First-principles data

Wadsley–Roth Nb₉VO₂₅, positive charge carriers (holes) / HSE06 + SOC / S (600 K, doping 1e+18 cm⁻³) 738 uV/K / S (600 K, doping 1e+19 cm⁻³) 539 uV/K / S (600 K, doping 1e+20 cm⁻³) 342 uV/K / S (600 K, doping 1e+21 cm⁻³) 155 uV/K
NdBi₂O₄I (P4/mmm, #123), positive charge carriers (holes) / r²SCAN + SOC / S (600 K, doping 1e+18 cm⁻³) 690 uV/K / S (600 K, doping 1e+19 cm⁻³) 492 uV/K / S (600 K, doping 1e+20 cm⁻³) 295 uV/K / S (600 K, doping 1e+21 cm⁻³) 114 uV/K
CaGa2Se2S2 (Cccm), electrons / HSE06 + SOC / S (600 K, doping 1e+18 cm⁻³) -579 uV/K / S (600 K, doping 1e+19 cm⁻³) -384 uV/K / S (600 K, doping 1e+20 cm⁻³) -208 uV/K / S (600 K, doping 1e+21 cm⁻³) -71 uV/K
La₂BiInO₇ (Imma, #74), positive charge carriers (holes) / r²SCAN + SOC / S (600 K, doping 1e+18 cm⁻³) 648 uV/K / S (600 K, doping 1e+19 cm⁻³) 450 uV/K / S (600 K, doping 1e+20 cm⁻³) 257 uV/K / S (600 K, doping 1e+21 cm⁻³) 88 uV/K
Bi₂Sn₃Te₂S₄ (R3̄m, #166), positive charge carriers (holes) / HSE06 + SOC / S (600 K, doping 1e+18 cm⁻³) 33 uV/K / S (600 K, doping 1e+19 cm⁻³) 189 uV/K / S (600 K, doping 1e+20 cm⁻³) 209 uV/K / S (600 K, doping 1e+21 cm⁻³) 52 uV/K
Sr₃Se₂S (Immm, #71), positive charge carriers (holes) / HSE06 + SOC / S (600 K, doping 1e+18 cm⁻³) 600 uV/K / S (600 K, doping 1e+19 cm⁻³) 404 uV/K / S (600 K, doping 1e+20 cm⁻³) 218 uV/K / S (600 K, doping 1e+21 cm⁻³) 84 uV/K
Ba₂GaSnAs (P2₁/m, #11), positive charge carriers (holes) / r²SCAN + SOC (remark: The undoped crystal's own electrons and holes change the coefficient by 10 μV/K or more up to 10¹⁹ per cm³ at 300 K, up to 10²⁰ at 600 K and up to 10²⁰ at 900 K, and the second set's often at heavier doping and lower temperature too. Those values hang on the gap, and on giving electrons and holes the same relaxation time. r2SCAN usually makes a gap too narrow. HSE06 gives these bands a gap of 0.22 eV) / S (600 K, doping 1e+18 cm⁻³) 29 uV/K / S (600 K, doping 1e+19 cm⁻³) 47 uV/K / S (600 K, doping 1e+20 cm⁻³) 97 uV/K / S (600 K, doping 1e+21 cm⁻³) 20 uV/K
ordered In₀.₅Ga₀.₅N (Pmc2₁, #26), free carriers (electrons) / r²SCAN + SOC / S (600 K, doping 1e+18 cm⁻³) -299 uV/K / S (600 K, doping 1e+19 cm⁻³) -129 uV/K
Cu₂AlBS₄ (I4̄, #82), positive charge carriers (holes) / r²SCAN + SOC / S (600 K, doping 1e+18 cm⁻³) 760 uV/K / S (600 K, doping 1e+19 cm⁻³) 562 uV/K / S (600 K, doping 1e+20 cm⁻³) 367 uV/K / S (600 K, doping 1e+21 cm⁻³) 188 uV/K
LiH2AsO4 (Pna21), holes / r²SCAN + SOC (remark: The holes are so heavy that they may hop rather than move in bands, which the calculation assumes) / S (600 K, doping 1e+18 cm⁻³) 862 uV/K / S (600 K, doping 1e+19 cm⁻³) 664 uV/K / S (600 K, doping 1e+20 cm⁻³) 466 uV/K / S (600 K, doping 1e+21 cm⁻³) 267 uV/K
La2ScInO6 (P21/c), electrons / HSE06 + SOC / S (600 K, doping 1e+18 cm⁻³) -579 uV/K / S (600 K, doping 1e+19 cm⁻³) -384 uV/K / S (600 K, doping 1e+20 cm⁻³) -209 uV/K / S (600 K, doping 1e+21 cm⁻³) -84 uV/K
Sc2Se3 (C2/m), electrons / HSE06 + SOC / S (600 K, doping 1e+18 cm⁻³) -593 uV/K / S (600 K, doping 1e+19 cm⁻³) -396 uV/K / S (600 K, doping 1e+20 cm⁻³) -208 uV/K / S (600 K, doping 1e+21 cm⁻³) -62 uV/K
ammonium beryllium phosphate (Pna2₁, #33), positive charge carriers (holes) / HSE06 + SOC / S (600 K, doping 1e+18 cm⁻³) 763 uV/K / S (600 K, doping 1e+19 cm⁻³) 565 uV/K / S (600 K, doping 1e+20 cm⁻³) 367 uV/K / S (600 K, doping 1e+21 cm⁻³) 174 uV/K
cubic strontium disilicide, positive charge carriers (holes) / r²SCAN + SOC (remark: The undoped crystal's own electrons and holes change the coefficient by 10 μV/K or more up to 10²⁰ per cm³ at 300 K, up to 10²⁰ at 600 K and up to 10²⁰ at 900 K, and the second set's often at heavier doping and lower temperature too. Those values hang on the overlap, and on giving electrons and holes the same relaxation time. r2SCAN can close a real gap. HSE06 gives these bands a gap of 0.05 eV) / S (600 K, doping 1e+18 cm⁻³) 62 uV/K / S (600 K, doping 1e+19 cm⁻³) 64 uV/K / S (600 K, doping 1e+20 cm⁻³) 78 uV/K / S (600 K, doping 1e+21 cm⁻³) 52 uV/K
Ba₂ZnF₆ (I4/mmm, #139), free carriers (electrons) / HSE06 + SOC / S (600 K, doping 1e+18 cm⁻³) -511 uV/K / S (600 K, doping 1e+19 cm⁻³) -315 uV/K / S (600 K, doping 1e+20 cm⁻³) -137 uV/K
Bi₂MgF₁₂ (P1̄, #2), free carriers (electrons) / r²SCAN + SOC / S (600 K, doping 1e+18 cm⁻³) -581 uV/K / S (600 K, doping 1e+19 cm⁻³) -383 uV/K / S (600 K, doping 1e+20 cm⁻³) -196 uV/K / S (600 K, doping 1e+21 cm⁻³) -56 uV/K
YAl₃O₆ (C2/c, #15), free carriers (electrons) / HSE06 + SOC / S (600 K, doping 1e+18 cm⁻³) -488 uV/K / S (600 K, doping 1e+19 cm⁻³) -293 uV/K / S (600 K, doping 1e+20 cm⁻³) -120 uV/K
magnesium metaphosphate (C2/c, #15), positive charge carriers (holes) / HSE06 + SOC / S (600 K, doping 1e+18 cm⁻³) 759 uV/K / S (600 K, doping 1e+19 cm⁻³) 560 uV/K / S (600 K, doping 1e+20 cm⁻³) 361 uV/K / S (600 K, doping 1e+21 cm⁻³) 159 uV/K
Sm₂O₂(CN₂) (P3̄m1, #164), positive charge carriers (holes) / r²SCAN + SOC / S (600 K, doping 1e+18 cm⁻³) 807 uV/K / S (600 K, doping 1e+19 cm⁻³) 609 uV/K / S (600 K, doping 1e+20 cm⁻³) 411 uV/K / S (600 K, doping 1e+21 cm⁻³) 218 uV/K
Rb3HSe2O8 (C2/c), electrons / r²SCAN + SOC / S (600 K, doping 1e+18 cm⁻³) -512 uV/K / S (600 K, doping 1e+19 cm⁻³) -316 uV/K / S (600 K, doping 1e+20 cm⁻³) -138 uV/K
LaYZn₂As₂O₂ (P4mm, #99), free carriers (electrons) / r²SCAN + SOC / S (600 K, doping 1e+18 cm⁻³) -461 uV/K / S (600 K, doping 1e+19 cm⁻³) -269 uV/K / S (600 K, doping 1e+20 cm⁻³) -119 uV/K / S (600 K, doping 1e+21 cm⁻³) -70 uV/K
ordered AgGaSe₀.₅S₁.₅ (C2, #5), free carriers (electrons) / HSE06 + SOC / S (600 K, doping 1e+18 cm⁻³) -362 uV/K / S (600 K, doping 1e+19 cm⁻³) -178 uV/K / S (600 K, doping 1e+20 cm⁻³) -55 uV/K
La₄As₂O₄S₅ (P1, #1), free carriers (electrons) / HSE06 + SOC / S (600 K, doping 1e+18 cm⁻³) -726 uV/K / S (600 K, doping 1e+19 cm⁻³) -527 uV/K / S (600 K, doping 1e+20 cm⁻³) -329 uV/K / S (600 K, doping 1e+21 cm⁻³) -129 uV/K
MgZn₂BeO₄ (I4̄2m, #121), positive charge carriers (holes) / HSE06 + SOC / S (600 K, doping 1e+18 cm⁻³) 760 uV/K / S (600 K, doping 1e+19 cm⁻³) 562 uV/K / S (600 K, doping 1e+20 cm⁻³) 366 uV/K / S (600 K, doping 1e+21 cm⁻³) 190 uV/K
Cu₃TaSe₃S (R3m, #160), positive charge carriers (holes) / r²SCAN + SOC / S (600 K, doping 1e+18 cm⁻³) 672 uV/K / S (600 K, doping 1e+19 cm⁻³) 475 uV/K / S (600 K, doping 1e+20 cm⁻³) 285 uV/K / S (600 K, doping 1e+21 cm⁻³) 126 uV/K
BaCa2(AsO4)2 (R-3), holes / HSE06 + SOC (remark: The holes are so heavy that they may hop rather than move in bands, which the calculation assumes) / S (600 K, doping 1e+18 cm⁻³) 863 uV/K / S (600 K, doping 1e+19 cm⁻³) 665 uV/K / S (600 K, doping 1e+20 cm⁻³) 466 uV/K / S (600 K, doping 1e+21 cm⁻³) 268 uV/K
chalcopyrite magnesium silicon arsenide, free carriers (electrons) / r²SCAN + SOC / S (600 K, doping 1e+18 cm⁻³) -464 uV/K / S (600 K, doping 1e+19 cm⁻³) -273 uV/K / S (600 K, doping 1e+20 cm⁻³) -135 uV/K / S (600 K, doping 1e+21 cm⁻³) -68 uV/K
LiSrB3S6 (Cc), holes / HSE06 + SOC / S (600 K, doping 1e+18 cm⁻³) 724 uV/K / S (600 K, doping 1e+19 cm⁻³) 525 uV/K / S (600 K, doping 1e+20 cm⁻³) 327 uV/K / S (600 K, doping 1e+21 cm⁻³) 132 uV/K
Ca₅P₈ (C2/m, #12), positive charge carriers (holes) / r²SCAN + SOC / S (600 K, doping 1e+18 cm⁻³) 642 uV/K / S (600 K, doping 1e+19 cm⁻³) 444 uV/K / S (600 K, doping 1e+20 cm⁻³) 252 uV/K / S (600 K, doping 1e+21 cm⁻³) 99 uV/K
iron trialuminide (P4₂/mnm, #136), positive charge carriers (holes) / HSE06 + SOC / S (600 K, doping 1e+18 cm⁻³) 540 uV/K / S (600 K, doping 1e+19 cm⁻³) 367 uV/K / S (600 K, doping 1e+20 cm⁻³) 181 uV/K / S (600 K, doping 1e+21 cm⁻³) 58 uV/K
Mg2InVN4 (Pmn21), holes / HSE06 + SOC / S (600 K, doping 1e+18 cm⁻³) 742 uV/K / S (600 K, doping 1e+19 cm⁻³) 544 uV/K / S (600 K, doping 1e+20 cm⁻³) 348 uV/K / S (600 K, doping 1e+21 cm⁻³) 167 uV/K
MgBeSn₂As₄ (I4̄, #82), free carriers (electrons) / r²SCAN + SOC (remark: The undoped crystal's own electrons and holes change the coefficient by 10 μV/K or more up to 10¹⁸ per cm³ at 900 K, and the second set's often at heavier doping and lower temperature too. Those values hang on the gap, and on giving electrons and holes the same relaxation time. r2SCAN usually makes a gap too narrow. HSE06 gives these bands a gap of 1.20 eV) / S (600 K, doping 1e+18 cm⁻³) -483 uV/K / S (600 K, doping 1e+19 cm⁻³) -289 uV/K / S (600 K, doping 1e+20 cm⁻³) -130 uV/K / S (600 K, doping 1e+21 cm⁻³) -73 uV/K